W(CO)6(ads) on clean Ir(111), non-dissociative adsorption, θ = 0.98 nm⁻² / rev-vdW-DF2 (remark: at best metastable, as a reacted form is lower in r2SCAN+rVV10) / closest bonding distance of adsorbate C to surface Ir 1.96 Å